DFT results

1. vacuum-separated Hf$_{0.5}$Zr$_{0.5}$O$_2$ (100) slab containing 6 cation planes and constructed from the non-centrosymmetric orthorhombic structure (space group Pca2_1), polarization along c, layer-ordered Hf/Zr, 1×2 surface cell, clean faces, 1 Be on Hf sites and 1 O vacancy per 51 Å², dopants in the second cation layer on the side whose vacuum level was lower in the undoped film: r2SCAN on r2SCAN+rVV10 geometries (remark: the same calculation in r2SCAN+rVV10 missed its lab check; the doped film is only metastable; the doped film is only metastable with the dopants in the middle; includes a rearrangement of a face with the dopants in the middle) segregation energy of Be from the film's middle, negative if favorable -1.767 eV per Be